DFT results

Calculations on the (11-20) CrIr2Pd surface (space group R-3m) (slab thickness = 6.7 Å) with PET-OMat-S (machine-learned potential) yield a surface energy of 2.39 J/m2.

Calculations on V_{Te}^{0} (site 2 of 3) in HfZr2Se3Te3 (space group P3m1) (relative to the pure elements, supercell of 36 atoms) with r²SCAN (remark: doubtful: it includes the strain energy of another functional's geometry) yield a formation energy of 2.92 eV.